olivine-type Mn2SnSe4 / r²SCAN+rVV10 / occupied Se 4p band center relative to the valence band maximum: -3.15 eV
Li2PbRuCl8 (P-1, No. 2) / r²SCAN+rVV10 / occupied Cl 3p band center relative to the valence band maximum: -2.65 eV
ordered SnSe0.5S1.5 (R-3m, No. 166) / r²SCAN+rVV10 / occupied S 3p band center relative to the valence band maximum: -2.03 eV
KTl2CrBr6 (R-3) / r²SCAN+U+rVV10 / occupied Cr 3d band center relative to the valence band maximum: -2.40 eV / Br 4p orbital occupancy per atom: 5.4 / occupied Br 4p band center relative to the valence band maximum: -1.75 eV
CsTlInCl3 (C2/m, No. 12) / r²SCAN+rVV10 / occupied In 5s band center relative to the valence band maximum: -3.12 eV / In 5p orbital occupancy per atom: 1.1 / Cl 3p orbital occupancy per atom: 5.5 / occupied Cl 3p band center relative to the valence band maximum: -3.14 eV
CsTlCdBr4 (P21/m) / r²SCAN+rVV10 / occupied Cd 4d band center relative to the valence band maximum: -7.33 eV / Br 4p orbital occupancy per atom: 5.6 / occupied Br 4p band center relative to the valence band maximum: -1.32 eV
RbCeNiSe3 (Cmcm, No. 63) / r²SCAN+rVV10 / occupied Ni 3d band center relative to the valence band maximum: -1.82 eV / Se 4p orbital occupancy per atom: 4.7 / occupied Se 4p band center relative to the valence band maximum: -2.55 eV
AgAl5Te8 (C2) / r²SCAN+rVV10 / occupied Te 5p band center relative to the valence band maximum: -2.67 eV
Li2MnSnS4 (Pc, No. 7) / DFT (r2SCAN) / occupied S 3p band center relative to the valence band maximum: -2.17 eV
KTlTe (Pnma, No. 62) / r²SCAN+rVV10 / occupied Te 5s band center relative to the valence band maximum: -9.71 eV / Te 5p orbital occupancy per atom: 4.8 / occupied Te 5p band center relative to the valence band maximum: -1.05 eV
RbCe2SbS8 (Cm, No. 8) / r²SCAN+rVV10 / occupied Sb 5s band center relative to the valence band maximum: -7.80 eV / Sb 5p orbital occupancy per atom: 2.4 / S 3p orbital occupancy per atom: 4.4 / occupied S 3p band center relative to the valence band maximum: -2.07 eV
BaAc2MnS5 (I4/mcm, No. 140) / r²SCAN+rVV10 / occupied Ac 5f band center relative to the valence band maximum: -2.86 eV / S 3p orbital occupancy per atom: 4.9 / occupied S 3p band center relative to the valence band maximum: -2.30 eV
CdAlSbPo (R3m) / r²SCAN+rVV10 / occupied Sb 5p band center relative to the valence band maximum: -2.44 eV / Po 6p orbital occupancy per atom: 4.8 / occupied Po 6p band center relative to the valence band maximum: -2.32 eV
GdTeI (Pmmn, No. 59) / r²SCAN+rVV10 / occupied Te 5p band center relative to the valence band maximum: -1.56 eV / I 5p orbital occupancy per atom: 5.3 / occupied I 5p band center relative to the valence band maximum: -2.04 eV
BaMgGeS4 (Fdd2, No. 43) / r²SCAN+rVV10 / occupied S 3p band center relative to the valence band maximum: -1.43 eV
Cs2MgSnS4 (I-4, No. 82) / r²SCAN+rVV10 / occupied S 3p band center relative to the valence band maximum: -1.13 eV
HgAlICl4 (C2/m) / r²SCAN+rVV10 / occupied Cl 3p band center relative to the valence band maximum: -2.15 eV
RbNaPaBr6 (P-31c, No. 163) / r²SCAN+rVV10 / occupied Br 4p band center relative to the valence band maximum: -3.30 eV
Hg3ZrTe2Br6 (C2/m, No. 12) / r²SCAN+rVV10 / occupied Te 5p band center relative to the valence band maximum: -1.68 eV / Br 4p orbital occupancy per atom: 5.5 / occupied Br 4p band center relative to the valence band maximum: -1.78 eV
AcI2Cl (Cmcm) / r²SCAN+rVV10 / occupied Cl 3p band center relative to the valence band maximum: -2.46 eV
CsZnNpTe3 (Cmcm, No. 63) / r²SCAN+rVV10 / occupied Np 5f band center relative to the valence band maximum: -0.88 eV / Te 5s orbital occupancy per atom: 1.8 / occupied Te 5s band center relative to the valence band maximum: -11.25 eV / Te 5p orbital occupancy per atom: 4.8 / occupied Te 5p band center relative to the valence band maximum: -2.60 eV
Rb3CeBr6 (P21/c, No. 14) / r²SCAN+U / occupied Br 4p band center relative to the valence band maximum: -2.21 eV
BaY2ZnS5 (I4/mcm, No. 140) / DFT (r2SCAN) / occupied S 3p band center relative to the valence band maximum: -2.45 eV
LiCeCuP2 (P3m1, No. 156) / DFT (r2SCAN) / occupied P 3p band center relative to the valence band maximum: -2.15 eV